Calculations on Zr4Co3NiBi4 (space group P-43m) with hybrid DFT (HSE06) yield a volume of 19 Å3/atom.
With SevenNet-l3i5 (machine-learned potential), we obtain for Y8FeSb3TeSe3 (space group C2/m, no. 12) a volume of 28 Å3/atom.
Calculations on Rb2CuAuI2Br4 (space group Fmmm, no. 69) with PET-OMat-S (machine-learned potential) yield a volume of 37 Å3/atom.
With DFT-PBEsol, we obtain for Sc4AsSeS2 (space group Cmmm, no. 65) a volume of 19 Å3/atom.